Simulation summary

crystal  symmetry  case  method  remark  result
zinc blende ZnS  F-43m  Cr_i center, at the chemical-potential limit giving the lowest formation energy, Δμ(Cr) = -0.06 eV (elemental reference)  r²SCAN with HSE06 band edges  a lower state may be missing; an unsure finite-size correction; not checked against measurements  formation energy at the VBM for charge state +3 -0.73 eV
gas-phase reaction WCl5 + PH3 → W(PH2)Cl4 + HCl  -  -  CCSD(T)//ωB97X-D3(BJ)  the same calculation in ωB97M-V missed its lab check on transition metals' reaction enthalpies; strong spin-orbit coupling is left out  enthalpy of reaction at 298 K 26.2 kJ mol⁻¹
rutile SnO2  P42/mnm  In on Sn's site next to In on Sn's site, charge 0, spin 1, about Cs symmetry, nucleus: Sn with 6 O at 2.05 to 2.08 Å, 7.4 Å from the atom with the most spin, mean of 2 alike  PBEsol on HSE06 geometries  not a gapped ground state in this method  net unpaired spin inside the atomic Voronoi polyhedron -0.001 electrons
gas-phase oxidative addition MoHCp(CO)2 + SiH2Cl2 → MoH(SiH2Cl)CpCl(CO)2  -  -  PBE0-D3(BJ)//ωB97X-D3(BJ)  the same calculation in ωB97M-V missed its lab check on activation energies  ΔH‡(298 K) relative to separated reactants on the singlet surface -59.4 kJ mol⁻¹